Crystal	System	Method	Remark	Core-level In 3d binding-energy shift (relative to its element's mean in the defect-free film) [eV]
amorphous InGaZnO₄ generated with a cooling rate of 270 K/ps	In atom (neighbours O at 2.12, 2.21, 2.22, 2.25 and 2.46 Å; H at 1.79 Å; nearest metal Ga at 3.09 Å; 1.79 Å from the defect) at an O vacancy holding two H (charge 0; as two H on metals; the missing O was bonded to 2 In, 1 Ga and 1 Zn; nearest metals Ga at 1.8 Å, In at 2.2 Å, In at 2.3 Å, Zn at 2.3 Å and In at 3.6 Å)	LAK ΔSCF on r2SCAN geometries	not checked against measurements; a learned potential made the glass	-0.50